Calculated properties

1. NpTl₃Br₂F₆ (P3̄m1, #164): r2SCAN hole effective density of states (Nv) at 300 K 8.4e+18 per cm³, energy separation to the next valence band of the same spin 0.78 eV, magnitude of the VBM offset between spin channels 0.01 eV
2. MnTlKF₆ (P3̄1c, #163): r2SCAN+U hole effective density of states (Nv) at 300 K 2.3e+21 per cm³, energy separation to the next valence band of the same spin 0.00 eV, magnitude of the VBM offset between spin channels 2.70 eV